Computed values

We ran ωB97M-V/C-PCM//B3LYP-D4 on the oxidation of the Ge–Si bond in GeH(OH)₂-SiH₃ (a cluster model of SiGe) by aqueous H₂O₂ in the presence of HCl (3 extra waters included explicitly, relative to the preassociated etchant at 1 M, multistep oxidation path) (remark: this method missed its lab check; the change with temperature is unreliable; ωB97M-V's barriers for Ge and SiGe are far above those from measured etch rates) and found that its log10 of the pseudo-first-order Eyring rate constant per bond in s⁻¹ at 80 °C and 1 mol/L preassociated etchant is 4.5.
We ran PBE0-D3(BJ)/SMD//B3LYP-D4 on Sn–O bond cleavage in Sn(CH₃)(OH)₂-OSn(OH)₂CH₃ (tin-oxo photoresist cluster model) by HBr in aqueous solution (explicit solvation by 3 extra waters, 1 molar etchant in preassociated form, bond from metal to entering group formed first) (remark: this method missed its lab check; the change with temperature is unreliable; the metal has fewer neighbors than in many solids, so may react far more easily than its film; the metal may hold too few waters; ωB97M-V's barriers on metals are below measured ones; forms with a further bridge, which can be much lower, were left out) and found that its log10 of the pseudo-first-order Eyring rate constant per bond in s⁻¹ at 80 °C and 1 mol/L preassociated etchant is 9.0.